* PdPt5Zn6 [P2/m]: r2SCAN plasma energy 6.85 eV, root-mean-square Fermi velocity 11.6 ×10⁵ m/s, interconnect figure of merit ρλ 12.6 ×10⁻¹⁶ Ω m², lowest plasma frequency ωp 5.96 eV, maximum plasma frequency 8.24 eV, resistivity scaling figure of merit ρλ for the best axis 8.77 ×10⁻¹⁶ Ω m²
* CuIn2SbO6 [R3]: r2SCAN plasma energy 0.61 eV, root-mean-square Fermi velocity 1.27 ×10⁵ m/s, interconnect figure of merit ρλ 280 ×10⁻¹⁶ Ω m², lowest plasma frequency ωp 0.53 eV, maximum plasma frequency 0.65 eV, resistivity scaling figure of merit ρλ for the best axis 224 ×10⁻¹⁶ Ω m²
* Rh2Se3 [Pbcn]: r2SCAN plasma energy 0.62 eV, root-mean-square Fermi velocity 2.17 ×10⁵ m/s, interconnect figure of merit ρλ 292 ×10⁻¹⁶ Ω m², lowest plasma frequency ωp 0.52 eV, maximum plasma frequency 0.73 eV, resistivity scaling figure of merit ρλ for the best axis 230 ×10⁻¹⁶ Ω m²
* TlSr(CO3)2 [C2/c]: r2SCAN plasma energy 1.32 eV, root-mean-square Fermi velocity 2.89 ×10⁵ m/s, interconnect figure of merit ρλ 85.0 ×10⁻¹⁶ Ω m², lowest plasma frequency ωp 0.87 eV, maximum plasma frequency 1.85 eV, resistivity scaling figure of merit ρλ for the best axis 49.1 ×10⁻¹⁶ Ω m²
* Ca4IrPd [C2/c]: r2SCAN plasma energy 2.70 eV, root-mean-square Fermi velocity 4.34 ×10⁵ m/s, interconnect figure of merit ρλ 31.0 ×10⁻¹⁶ Ω m², lowest plasma frequency ωp 2.12 eV, maximum plasma frequency 3.52 eV, resistivity scaling figure of merit ρλ for the best axis 19.9 ×10⁻¹⁶ Ω m²
* BaScBi3 [Pbcm]: r²SCAN+rVV10 plasma energy 3.99 eV, root-mean-square Fermi velocity 6.24 ×10⁵ m/s, interconnect figure of merit ρλ 31.5 ×10⁻¹⁶ Ω m², lowest plasma frequency ωp 0.35 eV, maximum plasma frequency 4.90 eV, resistivity scaling figure of merit ρλ for the best axis 20.3 ×10⁻¹⁶ Ω m²
* PdGa6 [Cmcm]: r2SCAN plasma energy 5.86 eV, root-mean-square Fermi velocity 8.93 ×10⁵ m/s, interconnect figure of merit ρλ 13.5 ×10⁻¹⁶ Ω m², lowest plasma frequency ωp 4.87 eV, maximum plasma frequency 6.66 eV, resistivity scaling figure of merit ρλ for the best axis 11.2 ×10⁻¹⁶ Ω m²
* HfNbCu2Sn4 [P4mm]: r2SCAN plasma energy 2.59 eV, root-mean-square Fermi velocity 4.66 ×10⁵ m/s, interconnect figure of merit ρλ 36.6 ×10⁻¹⁶ Ω m², lowest plasma frequency ωp 1.80 eV, maximum plasma frequency 2.91 eV, resistivity scaling figure of merit ρλ for the best axis 29.5 ×10⁻¹⁶ Ω m²
* ZrPt9Sn2 [P4/mmm]: r2SCAN plasma energy 1.99 eV, root-mean-square Fermi velocity 2.98 ×10⁵ m/s, interconnect figure of merit ρλ 39.5 ×10⁻¹⁶ Ω m², lowest plasma frequency ωp 1.73 eV, maximum plasma frequency 2.11 eV, resistivity scaling figure of merit ρλ for the best axis 35.6 ×10⁻¹⁶ Ω m²
* ScIrSb [F-43m]: r2SCAN plasma energy 4.49 eV, root-mean-square Fermi velocity 4.45 ×10⁵ m/s, interconnect figure of merit ρλ 11.4 ×10⁻¹⁶ Ω m²
* Rh2SiBi [Pmc2_1]: r2SCAN plasma energy 3.41 eV, root-mean-square Fermi velocity 6.27 ×10⁵ m/s, interconnect figure of merit ρλ 27.9 ×10⁻¹⁶ Ω m², lowest plasma frequency ωp 2.48 eV, maximum plasma frequency 4.72 eV, resistivity scaling figure of merit ρλ for the best axis 15.0 ×10⁻¹⁶ Ω m²
* CaHfTaIr2 [I-4m2]: r2SCAN plasma energy 3.54 eV, root-mean-square Fermi velocity 4.29 ×10⁵ m/s, interconnect figure of merit ρλ 17.9 ×10⁻¹⁶ Ω m², lowest plasma frequency ωp 3.47 eV, maximum plasma frequency 3.68 eV, resistivity scaling figure of merit ρλ for the best axis 16.0 ×10⁻¹⁶ Ω m²
* Yb5Si4 [Pnma]: r2SCAN plasma energy 0.44 eV, root-mean-square Fermi velocity 0.26 ×10⁵ m/s, interconnect figure of merit ρλ 90.1 ×10⁻¹⁶ Ω m², lowest plasma frequency ωp 0.42 eV, maximum plasma frequency 0.46 eV, resistivity scaling figure of merit ρλ for the best axis 79.9 ×10⁻¹⁶ Ω m²
* LaPtGe [P-6m2]: r2SCAN plasma energy 3.97 eV, root-mean-square Fermi velocity 4.32 ×10⁵ m/s, interconnect figure of merit ρλ 15.4 ×10⁻¹⁶ Ω m², lowest plasma frequency ωp 2.99 eV, maximum plasma frequency 4.38 eV, resistivity scaling figure of merit ρλ for the best axis 13.7 ×10⁻¹⁶ Ω m²
* PrPd2Si [Pnma]: r2SCAN plasma energy 2.35 eV, root-mean-square Fermi velocity 3.12 ×10⁵ m/s, interconnect figure of merit ρλ 29.7 ×10⁻¹⁶ Ω m², lowest plasma frequency ωp 1.70 eV, maximum plasma frequency 2.62 eV, resistivity scaling figure of merit ρλ for the best axis 23.9 ×10⁻¹⁶ Ω m²
* ScZrPt2Sn2 [R3m]: r2SCAN plasma energy 2.64 eV, root-mean-square Fermi velocity 3.35 ×10⁵ m/s, interconnect figure of merit ρλ 25.2 ×10⁻¹⁶ Ω m², lowest plasma frequency ωp 2.28 eV, maximum plasma frequency 2.80 eV, resistivity scaling figure of merit ρλ for the best axis 22.0 ×10⁻¹⁶ Ω m²